Crystal	Symmetry	Case	Functional	non-dissociative NH3 adsorption energy with the r2SCAN functional [eV]
ScCu14Al	Amm2, no. 38	(100) face	r²SCAN	-1.28
BaSrAs2	P-62m, no. 189	(10-10) face	r²SCAN	-0.84
AlGe14Si	R3m, no. 160	(01-12) face	r²SCAN	-1.21
Y4SiTe3	Cmmm	(201) surface	r²SCAN	-1.04